Calculations on TbCo2Ni3 (space group Cmmm) with DFT (PBEsol) yield a mean density of states in a window of roughly ±0.2 eV centred on EF of 1.770 states/eV per atom, a spin polarization around the Fermi energy of -71.43 % and a largest single-site spin moment (m_max) of 5.777 μB. Calculations on Al3BN2As2 (space group Pmm2) with DFT (PBE) yield a mean density of states in a window of roughly ±0.2 eV centred on EF of 0.094 states/eV per atom. Calculations on N5Nb2Ti3 (space group I4/mmm) (ε_[100] = +3%, uniaxial) with DFT (PBEsol) yield a mean density of states in a window of roughly ±0.2 eV centred on EF of 0.448 states/eV per atom, a strain energy of 10.97 meV per atom and a uniaxial normal stress (compression negative) of 11.46 GPa. With optB88-vdW, we obtain for ZrTiGe2Si2 (space group C2) a mean density of states in a window of roughly ±0.2 eV centred on EF of 0.363 states/eV per atom. Calculations on dimolybdenum nitride (space group R-3m) (+2.25% shear, axes [0001] and [1-100]) with DFT (PBE) yield a mean density of states in a window of roughly ±0.2 eV centred on EF of 0.559 states/eV per atom and a mean Fermi speed of 4.196 10⁵ m/s. With revPBE, we obtain for Cu2Zn (space group I4/mmm) (+1% isotropic strain within the (001) plane) a mean density of states in a window of roughly ±0.2 eV centred on EF of 0.308 states/eV per atom, a mean Fermi speed of 11.07 10⁵ m/s and a mean in-plane normal stress in the tension-positive convention of 0.152 GPa. With DFT (PBE), we obtain for NaCl-type chromium(II) telluride a mean density of states in a window of roughly ±0.2 eV centred on EF of 0.431 states/eV per atom, a mean Fermi speed of 6.819 10⁵ m/s, a spin polarization around the Fermi energy of 90.53 %, a Hill shear modulus of 29.60 GPa, a Young's modulus (Voigt–Reuss–Hill average) of 76.26 GPa and a C11 of 130.1 GPa. With TPSS, we obtain for AgCuSn2 (space group Pnnm) a mean density of states in a window of roughly ±0.2 eV centred on EF of 0.333 states/eV per atom. Calculations on platinum dialuminide (space group I4/mmm) (-2% isotropic strain within the (001) plane) with DFT (PBEsol) yield a mean density of states in a window of roughly ±0.2 eV centred on EF of 0.229 states/eV per atom and a mean Fermi speed of 9.646 10⁵ m/s. With r2SCAN meta-GGA, we obtain for CoCu (space group P-6m2) a mean density of states in a window of roughly ±0.2 eV centred on EF of 0.588 states/eV per atom, a mean Fermi speed of 4.852 10⁵ m/s, a spin polarization around the Fermi energy of -54.35 % and a largest single-site spin moment (m_max) of 1.976 μB. With WC, we obtain for Ir2Si2Y (space group I4/mmm) (at 9 gigapascals) a mean density of states in a window of roughly ±0.2 eV centred on EF of 0.332 states/eV per atom. With TPSS, we obtain for AlCHfNb (space group P-3m1) a mean density of states in a window of roughly ±0.2 eV centred on EF of 0.322 states/eV per atom. Calculations on CHf2N (space group R-3m) with revPBE yield a mean density of states in a window of roughly ±0.2 eV centred on EF of 0.224 states/eV per atom. With DFT (PBEsol), we obtain for HfN3Nb2 (space group P-3m1) a mean density of states in a window of roughly ±0.2 eV centred on EF of 0.403 states/eV per atom. With DFT-LDA, we obtain for Ba2O3Pd (space group Immm) (biaxially strained by +3% in the (001) plane, cell otherwise fixed) a mean density of states in a window of roughly ±0.2 eV centred on EF of 0.190 states/eV per atom, a strain energy of 22.84 meV per atom and a mean in-plane normal stress in the tension-positive convention of 6.691 GPa. With DFT (PBEsol), we obtain for Cu3Ni (space group Cmmm) (-2.4% isotropic strain within the (100) plane) a mean density of states in a window of roughly ±0.2 eV centred on EF of 0.496 states/eV per atom, a mean Fermi speed of 5.033 10⁵ m/s, a strain energy of 12.46 meV per atom and a mean in-plane normal stress in the tension-positive convention of -7.484 GPa. With r2SCAN meta-GGA, we obtain for copper (space group I4/mmm) a mean density of states in a window of roughly ±0.2 eV centred on EF of 0.290 states/eV per atom and a mean Fermi speed of 11.42 10⁵ m/s. With r2SCAN meta-GGA, we obtain for MoTa3 (space group P4/mmm) (-2.25% isotropic strain within the (001) plane) a mean density of states in a window of roughly ±0.2 eV centred on EF of 1.012 states/eV per atom. With DFT (PBE), we obtain for Mn (space group Im-3m) (at 6 GPa) a mean density of states in a window of roughly ±0.2 eV centred on EF of 1.996 states/eV per atom, a mean Fermi speed of 2.766 10⁵ m/s, a spin polarization around the Fermi energy of 46.13 % and a largest single-site spin moment (m_max) of 0.745 μB. In the lab, Mn (α (A12), I-43m) at ambient pressure shows an ordered moment of 0.5 μB (for Mn, 24g2 site). With DFT (PBEsol), we obtain for diindium monoxide (space group Pn-3m) a mean density of states in a window of roughly ±0.2 eV centred on EF of 0.561 states/eV per atom. With WC, we obtain for MoN3Nb2 (space group Immm) a mean density of states in a window of roughly ±0.2 eV centred on EF of 0.578 states/eV per atom. With PW91, we obtain for LuNi2B2C (space group I4/mmm) a mean density of states in a window of roughly ±0.2 eV centred on EF of 0.505 states/eV per atom. Calculations on carborundum (space group P63/mmc) with rSCAN yield a mean density of states in a window of roughly ±0.2 eV centred on EF of 0.075 states/eV per atom. Calculations on Ge4Pb3Si (space group P-43m) (with the lattice vectors of Sn3SiGe4) with DFT (PBE) yield a mean density of states in a window of roughly ±0.2 eV centred on EF of 0.114 states/eV per atom, a Hill shear modulus of 24.33 GPa, a Young's modulus (Voigt–Reuss–Hill average) of 64.29 GPa, a C11 of 81.41 GPa, a C12 of 49.09 GPa and a C44 of 32.01 GPa.